ZrxTi1−xO2 (x = 0.875) (space group #14), random-alloy phase; HSE06; computed band gap 4.45 eV
Sr(InxY1−x)2O4 (x = 0.25) (space group #62), random-alloy phase; HSE06; computed band gap 4.89 eV
MgxCr1−xS (x = 0.938) (space group #225), random-alloy phase; HSE06; computed band gap 2.29 eV
tetragonal Ti4CO (space group #109); r2SCAN; computed band gap 0.00 eV